Simulation summary

rhombohedral Pd3Te8 in R-3, under 8 GPa
functional: GGA-PBEsol
N(E) within ~0.4 eV of EF: 0.446 states/eV per atom

Mg3BN3 in P4/mmm, -0.75% biaxial strain in the (100) plane
functional: GGA-PBEsol
remark: without LO-TO splitting
highest-frequency Γ mode without LO–TO splitting: 1752 cm^-1